Computed values

| Crystal | Space group | System | Functional | Remark | Result |
|---|---|---|---|---|---|
| TiSi | Pnma | O migration by the interstitial mechanism | PBEsol on rescaled r2SCAN geometries | not checked against measurements | [010] migration barrier ΔE_mig without zero-point vibrational energy (ZPVE) 0.78 eV; migration energy Em along [010] including r2SCAN ZPE 0.79 eV |
| homogeneous gas-phase protolytic reaction between Si(CH3)4 and HCOOH producing Si(CH3)3(OCHO) and CH4 | - | - | ωB97M-V//ωB97X-D3(BJ) | - | Eckart transmission coefficient for the highest-energy transition state at 100 °C 2.3; Eckart transmission coefficient for the highest-energy transition state at 200 °C 1.6; Eckart transmission coefficient for the highest-energy transition state at 300 °C 1.4; Eckart transmission coefficient for the highest-energy transition state at 400 °C 1.3 |
| the gas-phase reaction Si(CH3)3(N(CH3)2) + Si(OCH3)(OSiH3)3 → Si(CH3)3(OSi(OSiH3)3) + N(CH3)3 | - | second reactant: a molecular model of a methoxy group; surface modeled: silica | transition-state theory with Eckart tunneling on ωB97M-V//ωB97X-D3(BJ) | not checked against measurements | log10 of the high-pressure-limit rate constant (cm³ molecule⁻¹ s⁻¹) at 100 °C -54.6; log10 of the high-pressure-limit rate constant (cm³ molecule⁻¹ s⁻¹) at 200 °C -46.9; log10 of the high-pressure-limit rate constant (cm³ molecule⁻¹ s⁻¹) at 300 °C -41.8; log10 of the high-pressure-limit rate constant (cm³ molecule⁻¹ s⁻¹) at 400 °C -38.1 |
| Al(N(CH3)2)(Me-amd) adsorbed on Al/Rh-terminated RhAl(110) | - | Me-amd: N,N'-dimethylacetamidinate | rev-vdW-DF2 | this method missed its lab check | formation energy referenced to solid Al and gas-phase CH4, NH3 and H2 2.54 eV |